Crystal & Space group & System & Theory & Remark & Result \\
\hline
Li2PbAl & P4/mmm & - & PBE & - & lowest zone-centre optic mode frequency (negative when imaginary) -64.77 cm-1 \\
BiO$_2$ (dibismuth tetroxide) & #136 & pressure: 2 GPa & LAK & - & density of states within about 0.2 eV of the Fermi energy 0.358 states/eV per atom \\
Sr$_2$CaTi$_2$O$_7$ & #107 & - & PBEsol0 & - & calculated smallest valence-to-conduction band gap at the same k-point 4.329 eV \\
Zr$_2$TaNb$_2$N$_5$ & #44 & - & PBE & - & volume per atom 11 Å³ per atom \\
MoP (molybdenum monophosphide) & #187 & uniaxial strain ε = -1.6% along [0001] & PBEsol & - & density of states within about 0.2 eV of the Fermi energy 0.395 states/eV per atom; average band velocity magnitude at E$_F$ 6.209 10⁵ m/s; ΔE vs. the undeformed cell 4.877 meV/atom; uniaxial stress (+ tensile, − compressive) -6.758 GPa \\
Mn2Cu3 & I4/mmm & -0.5% uniaxial strain along [100] & PBEsol & - & volume per atom 12 Å³ per atom \\
In$_3$GaTe$_2$Se$_2$ & #156 & - & HSE03 & - & calculated smallest valence-to-conduction band gap at the same k-point 0.667 eV \\
In2GaAs3 & P3m1 & - & PBEsol & without LO-TO splitting & maximum zone-center phonon frequency (no LO-TO splitting) 247 cm-1 \\